DFT results

r2SCAN+SOC predicts that triclinic ordered Ag2ZnSn0.5Ge0.5S4 (P1) has an energy of mixing from Ag2ZnSnS4 and Ag2ZnGeS4 in the Pc structure of 2.223 meV/atom.